Calculated properties

We ran PET-OMAD-S (machine-learned potential) on LaCu (space group Pm3̄m) and found that its shear modulus (Hill average) is 14.03 GPa, its Young's modulus (Hill average) is 39.18 GPa, its elastic constant C11 is 75.32 GPa, its elastic constant C12 is 56.52 GPa, its elastic constant C44 is 18.36 GPa and its Poisson's ratio (Hill average) is 0.396.

When TiTaRuCo (space group P4mm) is calculated with PET-OMat-S (machine-learned potential), the shear modulus (Hill average) is 74.47 GPa, the Young's modulus (Hill average) is 198.8 GPa, the elastic constant C11 is 300.3 GPa, the elastic constant C12 is 132.8 GPa, the elastic constant C13 is 165.2 GPa and the elastic constant C33 is 282.4 GPa.

We ran PET-OMat-S (machine-learned potential) on BaLaNi2S6 (space group Fm-3m) and found that its shear modulus (Hill average) is 18.10 GPa, its Young's modulus (Hill average) is 50.62 GPa, its elastic constant C11 is 128.7 GPa, its elastic constant C12 is 60.20 GPa, its elastic constant C44 is 11.46 GPa and its Poisson's ratio (Hill average) is 0.398.

We ran PET-OMAD-S (machine-learned potential) on HfTa2NbC4 (space group P2/m) and found that its shear modulus (Hill average) is 158.6 GPa, its Young's modulus (Hill average) is 400.2 GPa, its Poisson's ratio (Hill average) is 0.262, its longitudinal speed of sound in a polycrystal is 6.250 km/s, its transverse speed of sound in a polycrystal is 3.549 km/s and its elastic Debye temperature is 524.5 K.

We ran PET-OMat-S (machine-learned potential) on Sr₂TiMnO₆ (space group P4/mmm) (remark: not the ground state) and found that its shear modulus (Hill average) is 102.4 GPa, its Young's modulus (Hill average) is 249.0 GPa, its elastic constant C11 is 268.9 GPa, its elastic constant C12 is 79.21 GPa, its elastic constant C13 is 80.86 GPa and its elastic constant C33 is 298.4 GPa.

When Sc₂AlN₃ (space group P4/mmm) is calculated with PET-MAD-S 1.6 (machine-learned potential), the shear modulus (Hill average) is 176.6 GPa, the Young's modulus (Hill average) is 412.7 GPa, the elastic constant C11 is 456.2 GPa, the elastic constant C12 is 51.37 GPa, the elastic constant C13 is 111.6 GPa and the elastic constant C33 is 405.5 GPa.

We ran PBE on tetragonal tungstia (space group P4/nmm) and found that its shear modulus (Hill average) is 89.69 GPa, its Young's modulus (Hill average) is 225.0 GPa, its energy relative to the P6/mmm structure is -27.86 meV/atom, its Poisson's ratio (Hill average) is 0.254 and its longitudinal speed of sound in a polycrystal is 6.372 km/s.

When CoPtSi2Ge2 (space group R-3m) is calculated with PET-OMat-S (machine-learned potential), the shear modulus (Hill average) is 32.08 GPa, the Young's modulus (Hill average) is 88.80 GPa, the elastic constant C11 is 168.1 GPa, the elastic constant C12 is 100.2 GPa, the elastic constant C13 is 111.0 GPa and the elastic constant C33 is 169.1 GPa.

When Co4GeSn (space group P-6m2) is calculated with MACE-MPA-0 (machine-learned potential), the shear modulus (Hill average) is 40.15 GPa, the Young's modulus (Hill average) is 112.2 GPa, the elastic constant C11 is 273.5 GPa, the elastic constant C12 is 196.2 GPa, the elastic constant C13 is 97.96 GPa and the elastic constant C33 is 315.4 GPa.

When AuInSn₂ (space group P3̄m1) is calculated with PET-MAD-S 1.6 (machine-learned potential), the shear modulus (Hill average) is 14.04 GPa, the Young's modulus (Hill average) is 38.14 GPa, the elastic constant C11 is 76.62 GPa, the elastic constant C12 is 45.61 GPa, the elastic constant C13 is 33.32 GPa and the elastic constant C33 is 46.65 GPa.

We ran PET-MAD-S 1.6 (machine-learned potential) on NaZrAl₄ (space group Pm) and found that its shear modulus (Hill average) is 23.57 GPa and its Young's modulus (Hill average) is 63.32 GPa.

We ran PET-OMAD-S (machine-learned potential) on Nb₂Mo (space group P3̄m1) and found that its shear modulus (Hill average) is 47.85 GPa, its Young's modulus (Hill average) is 131.8 GPa, its elastic constant C11 is 242.4 GPa, its elastic constant C12 is 141.8 GPa, its elastic constant C13 is 159.0 GPa and its elastic constant C33 is 209.2 GPa.

We ran MACE-MPA-0 (machine-learned potential) on Cs2LiInBr6 (space group P4/mmm) and found that its shear modulus (Hill average) is 6.60 GPa, its Young's modulus (Hill average) is 17.11 GPa, its elastic constant C11 is 35.95 GPa, its elastic constant C12 is 10.22 GPa, its elastic constant C13 is 9.01 GPa and its elastic constant C33 is 13.29 GPa.

When CsF (space group P63/mmc) is calculated with PET-OMat-S+D3(BJ) (machine-learned potential), the shear modulus (Hill average) is 3.35 GPa, the Young's modulus (Hill average) is 9.46 GPa, the energy relative to the rocksalt structure is 46.84 meV/atom and the Poisson's ratio (Hill average) is 0.411. In the lab, CsF (NaCl structure, Fm-3m) shows a shear modulus of 9.61 GPa (polycrystal, 298 K, Voigt-Reuss-Hill average of single-crystal constants, from single-crystal elastic constants), a Young's modulus of 25.41 GPa (polycrystal, 298 K, Voigt-Reuss-Hill average of single-crystal constants, from single-crystal elastic constants) and a Poisson's ratio of 0.323 (polycrystal, 298 K, Voigt-Reuss-Hill average of single-crystal constants, from single-crystal elastic constants).

When Lu₂YN₃ (space group Immm) is calculated with PBE, the shear modulus (Hill average) is 132.7 GPa and the Young's modulus (Hill average) is 314.0 GPa.

When Ta₂W₃Re (space group Cmm2) is calculated with MACE-MPA-0 (machine-learned potential), the shear modulus (Hill average) is 114.2 GPa, the Young's modulus (Hill average) is 306.2 GPa, the Poisson's ratio (Hill average) is 0.341, the longitudinal speed of sound in a polycrystal is 5.072 km/s, the transverse speed of sound in a polycrystal is 2.494 km/s and the elastic Debye temperature is 327.0 K.

We ran PET-OMat-S (machine-learned potential) on VMoC (space group I4̄m2) and found that its shear modulus (Hill average) is 104.8 GPa, its Young's modulus (Hill average) is 270.3 GPa, its elastic constant C11 is 469.7 GPa, its elastic constant C12 is 154.3 GPa, its elastic constant C13 is 131.2 GPa and its elastic constant C33 is 252.2 GPa.

When wurtzite Si₀.₅Ge₀.₅ is calculated with PET-OMat-S (machine-learned potential), the shear modulus (Hill average) is 51.93 GPa, the Young's modulus (Hill average) is 125.4 GPa and the energy relative to the R3 structure is 4.90 meV/atom.

We ran SevenNet-l3i5 (machine-learned potential) on Li₈GeO₆ (space group R3̄) and found that its shear modulus (Hill average) is 57.03 GPa, its Young's modulus (Hill average) is 142.4 GPa, its elastic constant C11 is 177.0 GPa, its elastic constant C12 is 66.03 GPa, its elastic constant C13 is 50.18 GPa and its elastic constant C33 is 165.8 GPa.

When ZrMoN₂ (space group P3m1) is calculated with PET-OMAD-S (machine-learned potential), the shear modulus (Hill average) is 154.3 GPa, the Young's modulus (Hill average) is 391.4 GPa, the elastic constant C11 is 422.3 GPa, the elastic constant C12 is 160.7 GPa, the elastic constant C13 is 204.1 GPa and the elastic constant C33 is 601.0 GPa.

When Ca₂TiRuO₆ (space group P4/mmm) is calculated with SevenNet-0 (machine-learned potential), the shear modulus (Hill average) is 69.53 GPa, the Young's modulus (Hill average) is 184.4 GPa, the elastic constant C11 is 264.1 GPa, the elastic constant C12 is 141.1 GPa, the elastic constant C13 is 126.8 GPa and the elastic constant C33 is 276.2 GPa.

When SrCd₃O₄ (space group Pm3̄m) (on the lattice of SrEu3O4) is calculated with PET-OMat-S (machine-learned potential), the shear modulus (Hill average) is 29.26 GPa, the Young's modulus (Hill average) is 74.74 GPa, the elastic constant C11 is 74.35 GPa, the elastic constant C12 is 46.67 GPa, the elastic constant C44 is 48.03 GPa and the Poisson's ratio (Hill average) is 0.277.

When rock-salt barium monoselenide is calculated with LDA, the shear modulus (Hill average) is 25.13 GPa, the Young's modulus (Hill average) is 63.62 GPa, the elastic constant C11 is 107.5 GPa, the elastic constant C12 is 14.19 GPa and the elastic constant C44 is 16.17 GPa.

We ran r2SCAN on wolframite-type ScNbO4 (space group P2/c) and found that its shear modulus (Hill average) is 69.35 GPa, its Young's modulus (Hill average) is 184.4 GPa, its Poisson's ratio (Hill average) is 0.330, its longitudinal speed of sound in a polycrystal is 7.542 km/s and its transverse speed of sound in a polycrystal is 3.801 km/s.

We ran MACE-MPA-0 (machine-learned potential) on HfTiV2N4 (space group P2/m) and found that its shear modulus (Hill average) is 113.8 GPa, its Young's modulus (Hill average) is 295.4 GPa, its Poisson's ratio (Hill average) is 0.298, its longitudinal speed of sound in a polycrystal is 6.912 km/s, its transverse speed of sound in a polycrystal is 3.710 km/s and its elastic Debye temperature is 579.4 K.

We ran PBEsol on germanium-I and found that its shear modulus (Hill average) is 47.20 GPa, its Young's modulus (Hill average) is 115.1 GPa, its elastic constant C11 is 115.0 GPa, its elastic constant C12 is 45.08 GPa, its elastic constant C44 is 57.72 GPa and its Poisson's ratio (Hill average) is 0.219. In experiments on it, the shear modulus is 54.6 GPa, the Young's modulus is 131.6 GPa (isotropic aggregate from single-crystal elastic constants), the C11 is 129 GPa (cubic, single crystal, 298 K), the C12 is 47.7 GPa (diamond, single crystal), the C44 is 68.16 GPa and the Poisson's ratio is 0.27 (diamond, 300 K).

When NaLiNb2Se6 (space group R3) is calculated with MACE-MPA-0+D3(BJ) (machine-learned potential) (remark: doubtful: the cell is unstable against strain in DFT), the shear modulus (Hill average) is 5.60 GPa, the Young's modulus (Hill average) is 16.11 GPa, the elastic constant C11 is 60.87 GPa, the elastic constant C12 is 33.23 GPa, the elastic constant C13 is 33.25 GPa and the elastic constant C33 is 65.80 GPa.

We ran PET-OMAD-S (machine-learned potential) on Ti4ZnSnN2 (space group P-6m2) and found that its shear modulus (Hill average) is 78.86 GPa, its Young's modulus (Hill average) is 199.3 GPa, its elastic constant C11 is 247.9 GPa, its elastic constant C12 is 97.05 GPa, its elastic constant C13 is 84.28 GPa and its elastic constant C33 is 237.2 GPa.

When AgPdNi₂Si₄ (space group Pm) is calculated with SevenNet-0 (machine-learned potential) (remark: doubtful: it relaxed to a cell whose proportions differ from the given one's by over 8%), the shear modulus (Hill average) is 31.76 GPa and the Young's modulus (Hill average) is 88.14 GPa.

When ordered Sn₀.₂₅Ge₀.₁₂₅Si₀.₆₂₅ (space group P4̄2m) is calculated with SevenNet-0 (machine-learned potential), the shear modulus (Hill average) is 26.70 GPa, the Young's modulus (Hill average) is 70.49 GPa, the elastic constant C11 is 96.48 GPa, the elastic constant C12 is 48.39 GPa, the elastic constant C13 is 51.73 GPa and the elastic constant C33 is 90.95 GPa.

We ran vdW-DF on SrAs₂O₆ (space group P3̄1m) and found that its shear modulus (Hill average) is 52.80 GPa, its Young's modulus (Hill average) is 134.6 GPa, its elastic constant C11 is 228.8 GPa, its elastic constant C12 is 86.82 GPa and its elastic constant C13 is 46.46 GPa.

We ran PBE on cubic diamond (carbon) and found that its shear modulus (Hill average) is 519.6 GPa, its Young's modulus (Hill average) is 1113 GPa, its elastic constant C11 is 1051 GPa, its elastic constant C12 is 123.7 GPa and its elastic constant C44 is 560.8 GPa. As measured, it has a shear modulus of 536 GPa (diamond, Voigt average of single-crystal constants), a Young's modulus of 1200 GPa (diamond, 298 K), a C11 of 1076 GPa (diamond, single crystal, 293 K, ultrasonic), a C12 of 125.2 GPa (diamond) and a C44 of 578 GPa (diamond, single crystal, 298 K).